Computed values

rhombohedral Pb2Li2PSb (R3m, #160) by HSE06 (remark: doubtful: it includes the strain energy of another functional's geometry) => formation energy -0.19 eV per atom
ZrAuAl2 (P4/mmm) by r2SCAN => formation energy -0.61 eV per atom